{"formula": "W_Ga-F complex near the a-Al₂O₃/a-InGaZnO₄ interface", "case": "2.4 Å deep in a-InGaZnO₄, measured from interface 1", "xc": "r²SCAN", "remark": "one site in one model; shallow levels aren't counted; includes a wider rearrangement of the stack", "stable charge state across the a-InGaZnO₄ band gap [e]": 2}
{"formula": "hydrogen interstitial close to the amorphous SiO₂/amorphous InGaZnO₄ interface", "case": "1.9 Å deep in the amorphous InGaZnO₄ measured from interface #2, number of O bonds 1 for charge +1 e and 1 for charge -1 e", "xc": "r²SCAN", "remark": "one site in one model; shallow levels aren't counted", "stable charge state across the a-InGaZnO₄ band gap [e]": 1}